HSE06@PBE gives rock-salt AgCl [Fm-3m] (on the lattice of NaCl) a theoretical band-gap energy of 2.36 eV. In experiments on unstrained AgCl (Fm-3m), the band gap is 3.2 eV (298 K). SCAN gives Li2LaIn [Fm-3m] a theoretical band-gap energy of 0.00 eV. PBE gives MnPbSr₂O₆ [P3̄m1] (remark: not the ground state) a theoretical band-gap energy of 0.71 eV. r²SCAN predicts that MoWS₆ [Amm2] (remark: doubtful: the gap is so narrow that the bands may be crossed or inverted) has a theoretical band-gap energy of 0.12 eV. HSE06 gives Ti₂PbSrO₆ [I4̄2m] a theoretical band-gap energy of 3.12 eV. In the lab, Pb0.5Sr0.5TiO3 (alloy) shows an optical gap of 3.55 eV (film). LDA gives Na2NiVO4 [C2/m] a theoretical band-gap energy of 0.00 eV. PBE predicts that Pd₅La [P6/mmm] ((0001) in-plane biaxial strain of +3%, no out-of-plane cell relaxation) has a theoretical band-gap energy of 0.00 eV. HSE06@PBE predicts that CaCH₂O₃Cl [C2/m] (+2% biaxial strain parallel to (001)) has a theoretical band-gap energy of 5.34 eV. LAK gives TiHfN₂ [P4/mmm] (+1% biaxial strain parallel to (001)) a theoretical band-gap energy of 0.00 eV. LDA gives In2NBr [P-6m2] a theoretical band-gap energy of 0.00 eV. PBE gives GeHf₃O₈ [Cmcm] a theoretical band-gap energy of 2.25 eV. r²SCAN predicts that rock salt InAs has a theoretical band-gap energy of 0.00 eV. As measured, InAs (cubic, F-43m) has a band gap of 0.36 eV (300 K). PBE predicts that SnGe₂STe₂ [Cm] (uniaxial strain ∥ [010]: +2%) has a theoretical band-gap energy of 0.48 eV. GW (G0W0@PBE) predicts that ZnBeO₂ [P3m1] has a theoretical band-gap energy of 4.05 eV. PBEsol+D3 gives Si2N2O [Cmc21] (+1% uniaxial strain along [001]) a theoretical band-gap energy of 4.78 eV. PBE0 predicts that zinc blende AlP ([110]–[001] shear strain: +0.75%) has a theoretical band-gap energy of 3.06 eV. Measurements on unstrained AlP (F-43m) find a band gap of 2.52 eV. HSE06@PBE gives TaAu₃S₂Te₂ [Cmm2] (-2.4% biaxial strain parallel to (010)) a theoretical band-gap energy of 1.39 eV. PBE gives Sn₃NbO₈ [R3̄m] (pressurized to 2.5 GPa) a theoretical band-gap energy of 0.00 eV. r2SCAN+rVV10 gives SnTiS₄ [P3̄m1] a theoretical band-gap energy of 0.49 eV. rSCAN gives In2AlAs2Sb [P3m1] (at 3 GPa) (remark: doubtful: the gap is so narrow that the bands may be crossed or inverted) a theoretical band-gap energy of 0.07 eV. r2SCAN0 gives TiHfO₄ [Pc] a theoretical band-gap energy of 5.48 eV. As measured, TiHfO4 (orthorhombic, Pbcn) has an optical gap of 3.42 eV (film, annealed, indirect allowed transition, XPS Hf:Ti 0.38:0.62, optical absorption). PBE predicts that Zr₃SiO₈ [P2/m] has a theoretical band-gap energy of 2.64 eV. HSE06@PBE predicts that Hf₂CaSrO₆ [P4/mmm] has a theoretical band-gap energy of 5.62 eV. PBEsol gives CaVAsO6 [Cm] a theoretical band-gap energy of 2.26 eV.